Computed values

Q: What does r2SCAN ΔSCF on r2SCAN+rVV10 geometries give for a surface Zr atom (bonded to 6 O, and to I of the adsorbate; 1.6 Å below the adsorbate-free surface's top heavy atom) beside intact adsorbed EtI on monoclinic ZrO₂(-111) hydroxylated to 4.5 bridged OH groups/nm² (coverage 0.75 per nm²) (remark: its lab check passed, but had no case like this; less sure for a transition metal in a compound)?
A: The ΔE_B(Zr 3d5/2) relative to the substrate line is -0.26 eV, the initial-state contribution to the Zr 3d5/2 core-level shift relative to the substrate peak is -0.31 eV and the final-state term of ΔE_B(Zr 3d5/2) relative to the substrate peak is 0.05 eV.